| formula | system | theory | remark | result |
|---|---|---|---|---|
| formation of [Zn(C5H7O2)(H2O)4]⁺ from [Zn(H2O)6]²⁺ and C5H7O2⁻ with release of 2 H2O in aqueous solution | ligand, in any protonation state: acetylacetonate | ωB97M-V/SMD//B3LYP-D4 with 12 explicit outer waters | this method missed its lab check; the method's mean absolute error on like measurements is 1.8 log units | log10 of the binding constant at 25 °C 8.5; standard Gibbs energy of reaction at 25 °C -48.5 kJ/mol |
| ligand substitution reaction [Bi(H2O)8]³⁺ + C3H4N2 → [Bi(C3H4N2)(H2O)7]³⁺ + H2O in water | ligand, in any protonation state: pyrazole | r²SCAN-D4/SMD//B3LYP-D4 with 12 explicit outer waters | the same calculation in ωB97M-V/SMD missed its lab check; the method's mean absolute error on like measurements is 1.9 log units | log10 of the binding constant at 25 °C 2.0 |
| formation of [Fe(C2H4NO2)(H2O)4]⁺ from [Fe(H2O)6]²⁺ and C2H4NO2⁻ with release of 2 H2O in aqueous solution | ligand, in any protonation state: glycinate | ωB97M-V/SMD//B3LYP-D4 with 12 explicit outer waters | this method missed its lab check; the method's mean absolute error on like measurements is 1.8 log units | log10 of the binding constant at 25 °C 4.8; standard Gibbs energy of reaction at 25 °C -27.6 kJ/mol |
| binding of Cl⁻ to [ZnCl3(H2O)]⁻ in water to give [ZnCl4]²⁻ and H2O | - | PBE0-D3(BJ)/SMD//B3LYP-D4 with 12 explicit outer waters | the same calculation in ωB97M-V/SMD missed its lab check; the method's mean absolute error on like measurements is 2.2 log units | log10 of the binding constant at 25 °C -1.6 |
| aqueous complex formation ([Pt(H2O)4]^2+ + C2H8N2 = [Pt(C2H8N2)(H2O)2]^2+ + 2 H2O) | ligand, in any protonation state: ethylenediamine | PBE0-D3(BJ)/SMD//B3LYP-D4 with no outer waters | the same calculation in ωB97M-V/SMD missed its lab check; the method's mean absolute error on like measurements is 8.8 log units | log10 of the binding constant at 25 °C 38.2 |
| ligand substitution reaction [Ti(H2O)6]³⁺ + NH3 → [Ti(NH3)(H2O)5]³⁺ + H2O in water | - | LC-ωPBE-D3(BJ)/SMD//B3LYP-D4 with no outer waters | the same calculation in ωB97M-V/SMD missed its lab check; the method's mean absolute error on like measurements is 8.8 log units | log10 of the binding constant at 25 °C 5.3 |
| ligand substitution reaction [Fe(H2O)6]³⁺ + CH5N → [Fe(CH5N)(H2O)5]³⁺ + H2O in water | ligand, in any protonation state: methylamine | ωB97M-V/C-PCM//B3LYP-D4 with no outer waters | the same calculation in ωB97M-V/SMD missed its lab check | log10 of the binding constant at 25 °C 8.2 |
| formation of [CoCl(H2O)5]²⁺ from [Co(H2O)6]³⁺ and Cl⁻ in aqueous solution with release of H2O | - | ωB97M-V/C-PCM//B3LYP-D4 with no outer waters | the same calculation in ωB97M-V/SMD missed its lab check | log10 of the binding constant at 25 °C 19.1 |
| [Al(H2O)6]³⁺(aq) + H2PO2⁻(aq) ⇌ [Al(H2PO2)(H2O)5]²⁺(aq) + H2O | ligand, in any protonation state: hypophosphite | DLPNO-CCSD(T)/CBS//B3LYP-D4 plus ωB97M-V/SMD solvation with no outer waters | the same calculation in ωB97M-V/SMD missed its lab check; the method's mean absolute error on like measurements is 9.5 log units | log10 of the binding constant at 25 °C 13.9 |
| ligand substitution in water (C4H4O6²⁻ + [Y(H2O)8]³⁺ ⇌ [Y(C4H4O6)(H2O)5]⁺ + 3 H2O) | ligand, in any protonation state: L-tartrate | ωB97M-V/SMD//B3LYP-D4 with 12 explicit outer waters | this method missed its lab check; the method's mean absolute error on like measurements is 1.8 log units | log10 of the binding constant at 25 °C 8.7; standard Gibbs energy of reaction at 25 °C -49.8 kJ/mol |
| the aqueous equilibrium [Au(H2O)2]⁺ + C2H4NO2⁻ ⇌ [Au(C2H4NO2)(H2O)] + H2O | ligand, in any protonation state: glycinate | ωB97M-V/SMD//B3LYP-D4 with 12 explicit outer waters plus a DLPNO-CCSD(T) correction found without them | the same calculation in ωB97M-V/SMD missed its lab check; the method's mean absolute error on like measurements is 2.3 log units | log10 of the binding constant at 25 °C 12.4 |
| reaction of aqueous Cu(C2H3O2)(H2O) with C2H3O2⁻ to form Cu(C2H3O2)2⁻ and H2O | ligand, in any protonation state: acetate | LC-ωPBE-D3(BJ)/SMD//B3LYP-D4 with no outer waters | the same calculation in ωB97M-V/SMD missed its lab check; the method's mean absolute error on like measurements is 8.8 log units | log10 of the binding constant at 25 °C 5.4 |